rev-vdW-DF2 gives a neutral vacancy on the beryllium sublattice (V$_{Be}$) (10-fold site) in Be$_{17}$Ta$_{2}$ intermetallic (R$\bar{3}$m) (38-atom cell, Ta-rich) (remark: doubtful: it includes the strain energy of another functional's geometry) a defect formation enthalpy ΔH$_{f}$ of 1.27 eV. vdW-DF2 gives ordered PbSn$_{2}$Zn$_{0.5}$Hg$_{0.5}$Se$_{4}$ (C2/m) (remark: doubtful: it includes the strain energy of another functional's geometry) an E$_{f}$ of -0.33 eV atom⁻¹. LDA gives the (110) surface of WRu2Ga (P4/mmm) (4.2 Å film) (remark: doubtful: it includes the strain energy of another functional's geometry) a γ$_{surf}$ of 2.60 J/m2. r2SCAN gives the (100) surface of Ta3NbP4 (Imm2) (6.6 Å film) a calculated energy band gap of 0.00 eV. HSE06 gives a neutral vacancy on the selenium sublattice (V$_{Se}$) in BeZn$_{3}$SeTe$_{3}$ (Cm) (32-atom cell) an average outward relaxation of the first-neighbor shell around the defect of 0.067 Å and a maximum displacement of a host atom from its unrelaxed position of 1.042 Å. r2SCAN-L gives the hafnium molybdenum nitride HfMoN$_{2}$ (P$\bar{6}$m2) a density of states within about 0.4 eV of the Fermi energy of 0.436 states/eV per atom. TM predicts that Sr$_{2}$Pd$_{3}$ intermetallic (Cmce) (remark: doubtful: it includes the strain energy of another functional's geometry) has an E$_{f}$ of -0.48 eV atom⁻¹. r2SCAN predicts that an aluminum atom occupying an iron lattice site (Al$_{Fe}$) (site 1 of 4) in Fe$_{9}$CoPt$_{2}$ intermetallic (P4/mmm) (1 in 18) has a substitution energy of -0.85 eV. r2SCAN+D3(BJ) gives the BaIrSbO$_{6}$(11$\bar{2}$0) surface (P312) (10.6 Å film) an E$_{vac}$ − E$_{CBM}$ of 5.12 eV. HSE06 predicts that a (0001)-oriented surface of TaZn$_{3}$ intermetallic (P6$_{3}$/mmc) (6.7 Å film) (remark: doubtful: it includes the strain energy of another functional's geometry) has a γ$_{surf}$ of 1.97 J/m2. r2SCAN predicts that ordered ZrPdCuGa$_{0.5}$Al$_{0.25}$In$_{0.25}$ (I$\bar{4}$2m) has a density of states within about 0.4 eV of the Fermi energy of 0.391 states/eV per atom and an energy of mixing ΔE$_{mix}$ (reference states: Zr$_{2}$Pd$_{2}$Cu$_{2}$GaAl and Zr$_{2}$Pd$_{2}$Cu$_{2}$GaIn, both in space group P$\bar{4}$m2) of -6.865 meV atom⁻¹. SCAN+rVV10 gives SrMg$_{5}$Y$_{4}$ intermetallic (P4/mmm) a density of states within about 0.4 eV of the Fermi energy of 0.954 states/eV per atom.